face-centered cubic Rh, diffusion of rhodium-site rhenium via rhodium vacancies, path: the lowest for long-range travel by PBEsol => barrier height for migration 2.73 eV
Ni vacancy on Ni-terminated δ-Ni2Si(100), without reconstruction, thermodynamically most stable termination by RPBE (remark: the same calculation in r2SCAN missed its lab check on pure metals' adatoms; a lower path may exist) => barrier height for migration crosswise to [010] 1.75 eV, activation energy for diffusion perpendicular to [010] (formation + migration), stoichiometric crystal at 300 °C 1.92 eV
AlNi in No. 221, vacancy-mediated migration of cobalt, occupying the Ni lattice site, associated with a missing Ni atom by PBEsol on r2SCAN geometries (remark: not checked against measurements; an upper bound; activation energies built on it missed their lab check) => Em (3D) 3.09 eV, maximum saddle-point energy of the dopant-moving jumps, with the lowest dopant–vacancy pair as zero 3.09 eV
HfO2 in Pca21, P migration by the interstitial mechanism, path: the lowest for long-range travel along one line, charge -1 by r2SCAN (remark: not checked against measurements) => barrier height for migration 0.71 eV
CaSi in No. 63, v_Si by PBEsol (remark: the same calculation in r2SCAN missed its lab check on diffusion in compounds) => migration barrier along c 0.54 eV, defect formation energy plus migration barrier along the c axis, stoichiometric crystal at 300 °C 2.12 eV
Ti3SiC2 in No. 194, vacancy-mediated silicon self-diffusion, diffusion of the material's own atoms by r2SCAN (remark: not checked against measurements; activation energies built on it missed their lab check) => migration barrier within the (001) plane 0.63 eV
W5Si3 in I4/mcm, W vacancy by r2SCAN (remark: this method missed its lab check on diffusion in compounds) => in-plane migration energy Em (⊥ c) 4.53 eV, Ea for diffusion in the a–b plane, formation energy included, stoichiometric material at 300 °C 5.02 eV, migration barrier along c 3.00 eV, defect formation energy plus migration barrier along the c axis, stoichiometric crystal at 300 °C 3.50 eV
LuAl3 in No. 221, V_AlV_Lu by RPBE (remark: the same calculation in r2SCAN missed its lab check on diffusion in compounds; a lower path may exist) => barrier height for migration 1.65 eV, diffusion activation energy Q, E_f + Em, stoichiometric composition at 300 °C 3.86 eV